{"compound": "tetragonal Cu2 In1 Y2", "space_group": "P4/mbm", "method": "r2SCAN meta-GGA", "ε1 at 633 nm": -3.4, "ε2 at 633 nm": 15}
{"compound": "tetragonal Ga2 Mn1 Ti1", "space_group": "P4/mmm", "method": "r2SCAN meta-GGA", "ε1 at 633 nm": 1.4, "ε2 at 633 nm": 17}
{"compound": "orthorhombic Ir2 Rh1 W1", "space_group": "Ama2", "method": "r2SCAN meta-GGA", "ε1 at 633 nm": 20, "ε2 at 633 nm": 35}
{"compound": "cubic Rh2 Ti1 Zn1", "space_group": "Fm-3m", "method": "r2SCAN meta-GGA", "ε1 at 633 nm": 2.9, "ε2 at 633 nm": 18}